DFT results

When W substituting for Mo in Zr2MoCu [Fm-3m] (1 in 8) is calculated with PET-OMat-S (machine-learned potential), the energy of substitution is 0.39 eV.